DFT results

GaSe/Ga$_{2}$Se$_{3}$ heterobilayer with polar α-In$_{2}$Se$_{3}$-type Ga$_{2}$Se$_{3}$, 1×1/1×1 stack, matching strain applied to the polar layer, its polarization P switched away → toward GaSe
functional: HSE06-D3(BJ) on r²SCAN+rVV10 geometries
remark: not checked against measurements
energy change per unit area: 1.11 meV/Å²
electrostatic potential step change, top minus bottom vacuum: 2.643 V

HfS$_{2}$/Ga$_{2}$S$_{3}$ heterobilayer with polar α-In$_{2}$Se$_{3}$-type Ga$_{2}$S$_{3}$, 1×1/1×1 stack, matching strain applied to the polar layer, its polarization P switched away → toward HfS$_{2}$
functional: rev-vdW-DF2
remark: not checked against measurements
energy change per unit area: 0.69 meV/Å²
electrostatic potential step change, top minus bottom vacuum: 2.745 V
change in the site-averaged electrostatic potential difference (HfS$_{2}$ minus polar layer): 1.338 V

monolayer HfSe2 on a polar monolayer of α-In2Se3-type In2S3, 1×1 on 1×1 cells, the polar layer strained to fit, as the polar layer's dipole switches from away from HfSe2 to toward it
functional: optB86b-vdW
remark: not checked against measurements; rough, as the gap is nearly or fully closed
energy change per unit area: 0.75 meV/Å²
change in valence band offset (HfSe$_{2}$ VBM minus polar-layer VBM): -1.429 eV
ΔCBO (HfSe$_{2}$ CBM − polar-layer CBM): -1.310 eV
change in the site-averaged electrostatic potential difference (HfSe$_{2}$ minus polar layer): 1.385 V

monolayer GaSe-type AlS on a polar monolayer of CuInP2S6, √3×√3 on 1×1 cells, rotated by 30°, the polar layer strained to fit, as the polar layer's dipole switches from away from GaSe-type AlS to toward it
functional: HSE06-D3(BJ) on r²SCAN+rVV10 geometries
remark: not checked against measurements; probably too large, from the D3 term
energy change per unit area: -3.29 meV/Å²